Simulation summary

## RuLa2Si (R3m)
PET-MAD-S 1.6 (machine-learned potential) results
formation energy from the elements: -0.57 eV/atom

## La5Se4S (I4/mmm)
mBEEF results
remark: doubtful: it includes the strain energy of another functional's geometry
formation energy from the elements: -2.14 eV/atom